Q: What does RPBE give for SnSiO4 [F-43m] (at 0.5 GPa) (remark: doubtful)?
A: The hole mass (harmonic mean over directions) is 2.595 m_e.